T-phase (P4mm) PbZr0.5Ti0.5O3 (001) layer between two grounded Rh (001) contacts, 17 cation planes thick, ending in PbO, ordered alloy, fcc Rh strained to fit the film, single domain by PBEsol with a finer k-mesh on r2SCAN+rVV10 geometries (remark: the same calculation in HSE06 missed its lab check; the electrode is strained by up to 6.0%; an interface reacted) → electron Schottky barrier height with polarization pointing away from the interface 1.02 eV, Φn (P pointing toward the interface) 1.06 eV, hole Schottky barrier height with polarization pointing away from the interface 1.37 eV, hole SBH at the interface on the head side of the polarization vector 1.33 eV
a shorted capacitor of polar (Pca21) ZrO2 (111) between Ru(0001) electrodes, 10 cation planes thick, hcp Ru strained to fit the film, abrupt single-domain model, polarization counted from cubic fluorite by PBEsol on r2SCAN+rVV10 geometries (remark: the same calculation in HSE06 missed its lab check) → electron Schottky barrier height with polarization pointing away from the interface 1.38 eV, Φn (P pointing toward the interface) 1.60 eV, hole Schottky barrier height with polarization pointing away from the interface 2.44 eV, hole SBH at the interface on the head side of the polarization vector 2.22 eV
a shorted capacitor of polar (Pca21) Hf0.5Zr0.5O2 (001) between W(110) electrodes, 8 cation planes thick, ordered alloy, bcc W strained to fit the film, abrupt single-domain model, polarization counted from cubic fluorite, with Mg in place of all the outermost cations and 1 O removed for each outermost cation at its top interface, polarized away from the top interface by HSE06 band edges on the r2SCAN+rVV10 line-up (remark: this method missed its lab check; the film became distorted at an interface) → electron Schottky barrier height with polarization pointing away from the interface 3.12 eV, Φn (P pointing toward the interface) 2.37 eV, hole Schottky barrier height with polarization pointing away from the interface 2.68 eV, hole SBH at the interface on the head side of the polarization vector 3.42 eV
polar Pca2_1 ZrO2(001) slab between the (111) faces of two gold electrodes shorted together, 8 cation planes thick, fcc Au strained to fit the film, abrupt single-domain model, polarization counted from cubic fluorite by r2SCAN+rVV10 (remark: the same calculation in HSE06 missed its lab check; an electrode reconstructed) → electron Schottky barrier height with polarization pointing away from the interface 2.65 eV, Φn (P pointing toward the interface) 2.85 eV, hole Schottky barrier height with polarization pointing away from the interface 1.82 eV, hole SBH at the interface on the head side of the polarization vector 1.63 eV
a shorted capacitor of wurtzite Ga0.67Sc0.33N (0001) between Rh-ended RhAl(001) electrodes, 8 cation planes thick, ordered alloy with zigzag chains of the rarer cation, CsCl-type RhAl strained to fit the film, abrupt single-domain model by RPBE on r2SCAN+rVV10 geometries (remark: the same calculation in HSE06 missed its lab check) → electron Schottky barrier height with polarization pointing away from the interface 2.05 eV, Φn (P pointing toward the interface) 1.58 eV, hole Schottky barrier height with polarization pointing away from the interface 1.11 eV, hole SBH at the interface on the head side of the polarization vector 1.58 eV
polar Pca2_1 Hf0.5Zr0.5O2(001) slab between the (0001) faces of two titanium electrodes shorted together, 8 cation planes thick, ordered alloy, hcp Ti strained to fit the film, abrupt single-domain model, polarization counted from cubic fluorite by PBEsol with a finer k-mesh on r2SCAN+rVV10 geometries (remark: the same calculation in HSE06 missed its lab check; the film became distorted at an interface) → electron Schottky barrier height with polarization pointing away from the interface 0.83 eV, Φn (P pointing toward the interface) 0.36 eV, hole Schottky barrier height with polarization pointing away from the interface 3.18 eV, hole SBH at the interface on the head side of the polarization vector 3.65 eV
shorted thin-film capacitor of wurtzite-structured Al0.67Sc0.33N(0001) with Ti-terminated TiN(111) as top and bottom electrodes, 8 cation planes thick, ordered alloy with zigzag chains of the rarer cation, rock-salt TiN strained to fit the film, single domain, with Si in place of all the outermost cations at its top interface, polarized toward the top interface by LDA on r2SCAN+rVV10 geometries (remark: the same calculation in HSE06 missed its lab check; the electrode is strained by up to 5.6%) → electron Schottky barrier height with polarization pointing away from the interface 0.46 eV, Φn (P pointing toward the interface) 1.55 eV, hole Schottky barrier height with polarization pointing away from the interface 2.31 eV, hole SBH at the interface on the head side of the polarization vector 1.23 eV
polar Pca2_1 ZrO2(001) slab between the (110) faces of two tantalum electrodes shorted together, 8 cation planes thick, bcc Ta strained to fit the film, abrupt single-domain model, polarization counted from cubic fluorite by PBEsol with a finer k-mesh on r2SCAN+rVV10 geometries (remark: the same calculation in HSE06 missed its lab check) → electron Schottky barrier height with polarization pointing away from the interface 0.80 eV, Φn (P pointing toward the interface) 1.22 eV